First-principles data

| Compound | Case | Functional | Remark | Result |
|---|---|---|---|---|
| reaction H2* → 2 H* on Al-terminated Al3Ti(110) precovered with 3.6 N(CH3)2 per nm² | A = 1.4 nm² | rev-vdW-DF2 | not checked against measurements | ΔE$_{rxn}$ (species adsorbed separately) -0.71 eV |
| 2×1 (001) surface of Ge with its top layer made of Si and covered by H | reaction H* + H* → H2(g) (recombinative desorption) at neighbouring atoms of two dimers in one row (Si-H and Si-H), surface supercell of 2.56 nm² | RPBE//r2SCAN+rVV10 | not checked against measurements | E$_{rxn}$ to fully separated products 2.04 eV; pre-desorption reaction energy (to adsorbed products) 2.08 eV; desorption energy of the gaseous product -0.04 eV |
| HCHO* ⟶ HCO* + H* on the Si-terminated ZrSi$_2$(021) surface (c < a < b) | - | optB88-vdW//rev-vdW-DF2 | not checked against measurements | ΔE$_{rxn}$ (species adsorbed separately) 0.20 eV |
| the reaction CH3NCHCCH2* → CH2CCHNCH2* + H* on Al/Cu-terminated θ-CuAl2(101) | - | r2SCAN+rVV10//rev-vdW-DF2 | not checked against measurements | ΔE$_{rxn}$ (species adsorbed separately) 0.74 eV |
| elementary step Rh(CH$_2$CHCH$_2$)$_3$* + * → Rh(CH$_2$CHCH$_2$)$_2$* + CH$_2$CHCH$_2$* on Rh(100) | - | r2SCAN+rVV10//rev-vdW-DF2 | this method puts whole depositions too far uphill; a bond is so stretched that an adsorbate may be little more than its pieces | ΔE$_{rxn}$ (species adsorbed separately) -0.87 eV |
| CoCl$_2$* dissociation to CoCl* and Cl* on the Al/Co-terminated CoAl(110) surface at a preadsorbed H coverage of 6.6 nm⁻² | A = 0.91 nm² | rev-vdW-DF2 | this method puts whole depositions too far uphill | ΔE$_{rxn}$ (species adsorbed separately) -0.53 eV |
| otherwise clean GaAs(001)-β2(2×4) | reaction SiH3* → SiH2* + H* (decomposition of an adsorbed fragment; the group's H moves to a surface As atom that is three or more bonds from its site, and its Si atom bonds to a surface Ga atom that is two bonds from its site) at a threefold atom at the trench's edge and the dimer atom that it bears (Ga-SiH3 and As-H), 2.55 nm² cell | rev-vdW-DF2//r2SCAN+rVV10 | not checked against measurements | reaction energy (negative = exothermic) 0.95 eV |
| elementary step COH* + * → CO* + H* on NiAl(100) with Al termination | - | optB88-vdW//rev-vdW-DF2 | not checked against measurements | ΔE$_{rxn}$ (species adsorbed separately) -1.39 eV |